Computed values

* Rb2ThAu2Se4 (space group C2/m): PBEsol volume 28 Å³/atom